First-principles data

Sr4Mg2SbAs3 (Cm, No. 8) by r²SCAN+rVV10 (remark: doubtful: it includes the strain energy of another functional's geometry) -> energy of mixing ΔE_mix (reference states: Sr2MgSb2 and Sr2MgAs2, both in space group Cmc21) 4.623 meV per atom